Computed values

chromium diarsenide (P6_3/mmc, hexagonal) by PBEsol+DMFT → largest lasting moment of a d shell in the paramagnet 0.198 μB, largest instantaneous moment of a d shell 2.018 μB, mass enhancement of the quasiparticles 1.367
Zr2TaVN2 (P4mm, tetragonal) by PBEsol+DMFT → largest lasting moment of a d shell in the paramagnet 0.218 μB, largest instantaneous moment of a d shell 1.813 μB, mass enhancement of the quasiparticles 1.152
Fe2Pd4CuAg (P4/mmm, tetragonal), 1/1 SL by PBEsol+DMFT → largest lasting moment of a d shell in the paramagnet 2.829 μB, largest instantaneous moment of a d shell 2.966 μB
Ta2Nb2Mn3Fe (Pmm2), 2 + 2 superlattice by PBEsol+DMFT → largest lasting moment of a d shell in the paramagnet 0.762 μB, largest instantaneous moment of a d shell 1.831 μB, mass enhancement of the quasiparticles 1.614
Sc4CoZnAl2 (R-3m, rhombohedral) by PBEsol+DMFT → largest lasting moment of a d shell in the paramagnet 0.603 μB, largest instantaneous moment of a d shell 1.566 μB, mass enhancement of the quasiparticles 1.479
Co2PtPdCu2 (P-4m2) by PBEsol+DMFT → largest lasting moment of a d shell in the paramagnet 1.860 μB, largest instantaneous moment of a d shell 1.961 μB
MnCrB4 (P6/mmm, hexagonal), 2/2 SL by PBEsol+DMFT → largest lasting moment of a d shell in the paramagnet 1.526 μB, largest instantaneous moment of a d shell 2.300 μB
HfFeIr2Co2Al2 (P-4m2) by PBEsol+DMFT → largest lasting moment of a d shell in the paramagnet 2.602 μB, largest instantaneous moment of a d shell 2.799 μB
CoFe3PdNi (Pm) by PBEsol+DMFT → largest lasting moment of a d shell in the paramagnet 2.297 μB, largest instantaneous moment of a d shell 2.621 μB
LaCoInGaBi (Pmmm, orthorhombic), 1/1 SL by PBEsol+DMFT → largest lasting moment of a d shell in the paramagnet 0.141 μB, largest instantaneous moment of a d shell 1.333 μB, mass enhancement of the quasiparticles 1.129
V2SnSb (Pmma, orthorhombic), 2/2 SL by PBEsol+DMFT → largest lasting moment of a d shell in the paramagnet 0.351 μB, largest instantaneous moment of a d shell 1.940 μB, mass enhancement of the quasiparticles 1.387
Mn4Co2SnSi (P-4m2, tetragonal), 2/2 SL by PBEsol+DMFT → largest lasting moment of a d shell in the paramagnet 3.024 μB, largest instantaneous moment of a d shell 3.292 μB